Calculated properties

According to r2SCAN, a Ga atom (bonded to 4 O; 3.94 Å from the defect) at interstitial H (charge +1; as a hydroxyl; nearest metals Zn at 2.4 Å, In at 2.7 Å, In at 2.9 Å, Zn at 2.9 Å and In at 2.9 Å) in InGaZnO4 in the amorphous state (remark: not checked against measurements; a learned potential made the glass; includes a lasting rearrangement of the glass; without the cell's charged background, about 0.2 eV higher per unit of positive charge; with the core hole its sign may differ) has an initial-state Ga 1s binding-energy shift (relative to its element's mean in the defect-free film) of 0.18 eV and an initial-state Ga 1s binding-energy shift (relative to the same atom without the defect) of -0.01 eV.